First-principles data

* InGaZnO4 (amorphous), O atom (bonded to 1 Ga and 2 Zn at 1.87 to 1.91 Å), defect-free, quenched sample 2: LAK on r²SCAN geometries (remark: such values missed their lab check; a learned potential made the glass) ¹⁷O quadrupole coupling C_Q (eQV_zz/h) 4.36 MHz
* polar o-ZrO2 co-doped on the cation sublattice with Sr (3.12%) and Ta (6.25%), stress-free, one quasi-random Zr29Ta2SrO64 cell: r²SCAN+rVV10 (remark: not checked against measurements) average ion-clamped dielectric constant ε_∞ 5.07
* *SiHF2 → *SiHF + *F over Ru(0001): r²SCAN+rVV10//rev-vdW-DF2 (remark: not checked against measurements; a bond is so stretched that an adsorbate may be little more than its pieces) energy change of the surface reaction, each species adsorbed on its own 0.83 eV
* one W atom on free-standing monolayer 1H-MoS2 with one S vacancy in the upper face: r²SCAN+rVV10 (remark: this method missed its lab check; a lower state that displaces an atom of the sheet isn't counted) binding strength at the deepest site, measured from the isolated atom (positive if bound) 4.70 eV, formation energy at the most stable site, referenced to bulk W 3.66 eV, ΔE_min (ref. adatom on pristine sheet) -2.77 eV